the Zr adatom on Si/Zr-terminated CuAl2-type Zr2Si(211), ideal cut, lowest-energy termination | DFT (PBEsol) (remark: not checked against measurements; uses lower magnetic states in which it wasn't relaxed; this ideal face wouldn't be stable in equilibrium) | E_form^eff (T = 300 °C, vs. bulk crystal at exact stoichiometry): 0.99 eV
pristine Cu2O(111), ordered monolayer of the thiol C11H24OS (R-SH → RS* + H*, R = 11-hydroxyundecyl, H* on a surface anion), Γ = 3.23 molecules nm⁻², 1/cell | rev-vdW-DF2 (remark: a non-stoichiometric surface may be more stable; includes a rearrangement of the surface) | number of gauche defects in the tails: 0 per cell | average number of bonds formed with the substrate: 2 per molecule | bond length ⟨r(S_mol–Cu_surf)⟩: 2.19 angstrom
the reaction cyclo[CH2CH2CH2CH2CH2]* → cyclo[CH2CH2CH2CH2CH]* + H* on Ni(111) | rev-vdW-DF2 (remark: this method missed its lab check) | Ea from the adsorbed reactant: 0.72 eV | transition-state energy referenced to the vapour-phase reactant: 0.20 eV
gas-phase dissociative ionization e⁻ + Sn(OH)(dmap) → Sn(dmap)⁺ + OH + 2 e⁻, dmap: 1-dimethylamino-2-propoxo | PBE0-D3(BJ)//ωB97X-D3(BJ) (remark: not checked against measurements) | thermodynamic threshold energy at 0 K: 9.37 eV
amorphous In-Ga-Zn-O (In:Ga:Zn = 3:1:1), O atom (bonded to 3 In and 1 Ga; to 3 In and 1 Zn without the defect; 3.85 Å from the defect) at an O vacancy holding one H (charge +1; as H on metal; the missing O was bonded to 1 In and 3 Zn; nearest metals Zn at 2.0 Å, Zn at 2.1 Å, Zn at 2.4 Å, In at 2.5 Å and In at 3.0 Å) | r2SCAN meta-GGA (remark: not checked against measurements; a learned potential made the glass; without the cell's charged background, about 0.2 eV higher per unit of positive charge; with the core hole its sign may differ) | initial-state ΔBE(O 1s) vs. the O mean in the defect-free film: -0.62 eV | O 1s BE shift (initial state only, same atom, defective minus pristine): 0.11 eV
an isolated pair of neutral Sc and As atoms, lowest electronic state found, spin-unrestricted | scalar-relativistic ωB97M-V (remark: unlike r2SCAN's) | 2M_S at R = 1.3 Å: 0.00
gas-phase reaction SnCl2(NH3) → SnCl2 + NH3 | a collision-limit estimate on CCSD(T)//PBE0-D3(BJ) (remark: not checked against measurements) | maximum possible log10 k∞ at 200 °C, k∞ in s⁻¹: 7.5 | maximum possible log10 k∞ at 300 °C, k∞ in s⁻¹: 9.1 | maximum possible log10 k∞ at 400 °C, k∞ in s⁻¹: 10.2
isolated neutral Y–Mo atom pair, lowest state identified, atoms colliding head-on, vs. initial relative kinetic energy | scalar-relativistic r2SCAN (remark: not checked against measurements) | distance of closest approach r0 at E = 1000 eV: 0.656 angstrom | distance of closest approach r0 at E = 3000 eV: 0.468 angstrom